Simulation summary

* tetragonal perovskite strontium zirconate: r2SCAN+D3(BJ)-ATM orientationally averaged electronic relative permittivity ε$_{r}$,∞ 4.248, static refractive index n(0) averaged over directions 2.061, linear birefringence (e-ray index minus o-ray index) 0.028
* SnPtS$_{3}$Se (Pm): PBE+D3(BJ) (remark: doubtful) orientationally averaged electronic relative permittivity ε$_{r}$,∞ 13.73, static refractive index n(0) averaged over directions 3.706
* MgZnGa4O8 (F-43m): GGA-PBEsol orientationally averaged electronic relative permittivity ε$_{r}$,∞ 3.938, static refractive index n(0) averaged over directions 1.984, linear birefringence (e-ray index minus o-ray index) 0.000; vs lab value: Zn0.5Mg0.5Ga2O4 (alloy, spinel, Fd-3m): refractive index 1.935 (single crystal, at 800 nm, ellipsometry)
* Y$_{2}$Sc$_{3}$Al$_{2}$InN$_{8}$ (Pmm2): GGA-PBE (remark: doubtful) orientationally averaged electronic relative permittivity ε$_{r}$,∞ 9.218, static refractive index n(0) averaged over directions 3.036
* Sc$_{2}$InN$_{3}$ (P2$_{1}$/m): r2SCAN+D3(BJ)-ATM orientationally averaged electronic relative permittivity ε$_{r}$,∞ 8.247
* Mg$_{2}$Zn$_{3}$CdO$_{6}$ (Cm): GGA-PBEsol (remark: doubtful) orientationally averaged electronic relative permittivity ε$_{r}$,∞ 4.772, static refractive index n(0) averaged over directions 2.185
* TiGeO$_{4}$ (Cmmm): GGA-PBEsol (remark: doubtful) orientationally averaged electronic relative permittivity ε$_{r}$,∞ 5.980, static refractive index n(0) averaged over directions 2.445
* LiAgBa$_{2}$F$_{6}$ (Fm-3m): GGA-PBE orientationally averaged electronic relative permittivity ε$_{r}$,∞ 2.733, static refractive index n(0) averaged over directions 1.653, linear birefringence (e-ray index minus o-ray index) 0.000